low-density amorphous structure of InGaZnO₄ at 5.53 grams per cubic centimetre, O atom (bonded to 2 In and 2 Zn; 3.87 Å from the defect) at interstitial H (charge -1; as H on metal; nearest metals Zn at 1.6 Å, Zn at 1.7 Å, In at 3.2 Å, In at 3.4 Å and Zn at 3.4 Å) by LAK on r2SCAN geometries (remark: such values missed their lab check; a learned potential made the glass; usually not the lowest form at this charge; the sign means little, as η is near 1) → ¹⁷O quadrupolar coupling constant C_Q 0.91 MHz
amorphous phase of In-Ga-Zn-O with 1:1:4 cation stoichiometry, O atom (bonded to 1 In and 4 Zn; to 1 In and 3 Zn without the defect; 2.76 Å from the defect) at an O vacancy holding two H (charge +2; as one H on metal and a hydroxyl; the missing O was bonded to 1 In and 3 Zn; nearest metals Zn at 1.9 Å, Zn at 2.0 Å, Zn at 2.4 Å, In at 2.6 Å and Ga at 3.1 Å) by LAK on r2SCAN geometries (remark: such values missed their lab check; a learned potential made the glass) → ¹⁷O quadrupolar coupling constant C_Q 3.41 MHz